Computed values

Zn migration along the Ti-terminated Ir(111)/TiN(111) coincidence interface, commensurate 16:13 interface supercell, rotated 13.9°, TiN strained 0.8%/0.8% by PBEsol (remark: the same calculation in r2SCAN missed its lab check; an idealized interface; metastable, as the host can rebuild around the defect) => E_m of the substitutional Zn–Ir vacancy pair along [-101] 2.59 eV, E_m of the substitutional Zn–Ir vacancy pair along [1-21] 2.59 eV